First-principles data

amorphous Ga2O3, one N2 molecule, at one cell's bottleneck, in a ring of 6 Ga and 6 O atoms, centred 1.16 Å from the nearest atom of the undisturbed glass, closest contact N to O 2.31 Å, at the transition state | r2SCAN+rVV10 (remark: a learned potential made the glass; bonds of the glass change; for the intact gas, which may also react with the glass; a lower path may be missing) | harmonic wavenumber of the guest with the glass held still (highest mode): 2380 cm-1 | harmonic wavenumber of the guest with the glass held still (2nd highest mode): 420 cm-1 | harmonic wavenumber of the guest with the glass held still (3rd highest mode): 270 cm-1 | harmonic wavenumber of the guest with the glass held still (4th highest mode): 240 cm-1 | harmonic wavenumber of the guest with the glass held still (5th highest mode): 180 cm-1
amorphous WO3, one H2 molecule, at one cell's bottleneck, centred 3.17 Å from the nearest atom of the undisturbed glass, closest contact H to O 3.09 Å, at the transition state | r2SCAN+rVV10 (remark: a learned potential made the glass; its cells are open ones, with large voids; a lower path may be missing; the top is approximate, as no saddle converged) | harmonic wavenumber of the guest with the glass held still (highest mode): 4390 cm-1 | harmonic wavenumber of the guest with the glass held still (2nd highest mode): 120 cm-1
MgAl2O4 (amorphous), one N2 molecule, at the transition state in the bottleneck of one simulation cell, centered 1.59 Å from the nearest atom of the unperturbed glass, shortest contact N···Mg 2.17 Å | r2SCAN+rVV10 (remark: a learned potential made the glass; bonds of the glass change; what the saddle joins is unconfirmed; a lower path may be missing; the top is approximate, as no saddle converged) | harmonic wavenumber of the guest with the glass held still (highest mode): 2420 cm-1 | harmonic wavenumber of the guest with the glass held still (2nd highest mode): 370 cm-1 | harmonic wavenumber of the guest with the glass held still (3rd highest mode): 340 cm-1 | harmonic wavenumber of the guest with the glass held still (4th highest mode): 230 cm-1 | harmonic wavenumber of the guest with the glass held still (5th highest mode): 150 cm-1
B/P co-doped amorphous silica (3 B and 2 P per 14 Si, Si28B6P4O75 supercell), one NH3 molecule, at one cell's bottleneck, in a ring of 9 Si, 1 B, 2 P and 12 O atoms, centred 2.25 Å from the nearest atom of the undisturbed glass, closest contact H to O 2.10 Å, at the transition state | r2SCAN+rVV10 (remark: the glass is a bond-switching model; the barrier is only a lower bound for its path; a lower path may be missing) | harmonic wavenumber of the guest with the glass held still (highest mode): 3640 cm-1 | harmonic wavenumber of the guest with the glass held still (2nd highest mode): 3590 cm-1 | harmonic wavenumber of the guest with the glass held still (3rd highest mode): 3470 cm-1 | harmonic wavenumber of the guest with the glass held still (4th highest mode): 1640 cm-1 | harmonic wavenumber of the guest with the glass held still (5th highest mode): 1600 cm-1 | harmonic wavenumber of the guest with the glass held still (6th highest mode): 1010 cm-1
MgSiO3 (amorphous), one Ar atom, at rest in the lowest-energy site of one cell, centered 2.27 Å from the nearest atom of the pristine glass, shortest contact Ar–O 2.66 Å | r2SCAN+rVV10 (remark: a learned potential made the glass) | harmonic wavenumber of the guest with the glass held still (highest mode): 230 cm-1 | harmonic wavenumber of the guest with the glass held still (2nd highest mode): 120 cm-1 | harmonic wavenumber of the guest with the glass held still (3rd highest mode): 80 cm-1
amorphous TiSi2O6, one HCl molecule, at one cell's bottleneck, in a ring of 1 Ti, 7 Si and 8 O atoms, centred 1.75 Å from the nearest atom of the undisturbed glass, closest contact H to O 1.73 Å, at the transition state | r2SCAN+rVV10 (remark: a learned potential made the glass; for the intact gas, which may also react with the glass) | harmonic wavenumber of the guest with the glass held still (highest mode): 2620 cm-1 | harmonic wavenumber of the guest with the glass held still (2nd highest mode): 680 cm-1 | harmonic wavenumber of the guest with the glass held still (3rd highest mode): 380 cm-1 | harmonic wavenumber of the guest with the glass held still (4th highest mode): 250 cm-1 | harmonic wavenumber of the guest with the glass held still (5th highest mode): 220 cm-1
amorphous CaMgSi2O6, one triplet O2 molecule, at one cell's lowest site, centred 2.45 Å from the nearest atom of the undisturbed glass, closest contact O to O 2.63 Å, at rest | r2SCAN+rVV10 (remark: a learned potential made the glass; the search can miss sites where the gas takes an electron or reacts) | harmonic wavenumber of the guest with the glass held still (highest mode): 1570 cm-1 | harmonic wavenumber of the guest with the glass held still (2nd highest mode): 240 cm-1 | harmonic wavenumber of the guest with the glass held still (3rd highest mode): 210 cm-1 | harmonic wavenumber of the guest with the glass held still (4th highest mode): 130 cm-1 | harmonic wavenumber of the guest with the glass held still (5th highest mode): 110 cm-1 | harmonic wavenumber of the guest with the glass held still (6th highest mode): 90 cm-1
GeO2 (amorphous), one H2 molecule, at one cell's bottleneck, in a ring of 11 Ge and 11 O atoms, centred 2.15 Å from the nearest atom of the undisturbed glass, closest contact H to O 2.08 Å, at the transition state | r2SCAN+rVV10 (remark: a learned potential made the glass) | harmonic wavenumber of the guest with the glass held still (highest mode): 4320 cm-1 | harmonic wavenumber of the guest with the glass held still (2nd highest mode): 870 cm-1 | harmonic wavenumber of the guest with the glass held still (3rd highest mode): 810 cm-1 | harmonic wavenumber of the guest with the glass held still (4th highest mode): 630 cm-1 | harmonic wavenumber of the guest with the glass held still (5th highest mode): 450 cm-1
non-crystalline SiOₓ of composition x = 1.75 (Si40O70 cell), one HF molecule, at rest in the lowest-energy site of one cell, centered 2.53 Å from the nearest atom of the pristine glass, shortest contact H–O 1.64 Å | r2SCAN+rVV10 (remark: the glass is a bond-switching model) | harmonic wavenumber of the guest with the glass held still (highest mode): 3470 cm-1 | harmonic wavenumber of the guest with the glass held still (2nd highest mode): 800 cm-1 | harmonic wavenumber of the guest with the glass held still (3rd highest mode): 670 cm-1 | harmonic wavenumber of the guest with the glass held still (4th highest mode): 200 cm-1 | harmonic wavenumber of the guest with the glass held still (5th highest mode): 100 cm-1 | harmonic wavenumber of the guest with the glass held still (6th highest mode): 70 cm-1
amorphous Zr2Al2O7, one N2 molecule, at one cell's lowest site, centred 1.81 Å from the nearest atom of the undisturbed glass, closest contact N to O 2.40 Å, at rest | r2SCAN+rVV10 (remark: a learned potential made the glass; bonds of the glass change; for the intact gas, which may also react with the glass) | harmonic wavenumber of the guest with the glass held still (highest mode): 2420 cm-1 | harmonic wavenumber of the guest with the glass held still (2nd highest mode): 340 cm-1 | harmonic wavenumber of the guest with the glass held still (3rd highest mode): 290 cm-1 | harmonic wavenumber of the guest with the glass held still (4th highest mode): 250 cm-1 | harmonic wavenumber of the guest with the glass held still (5th highest mode): 200 cm-1 | harmonic wavenumber of the guest with the glass held still (6th highest mode): 160 cm-1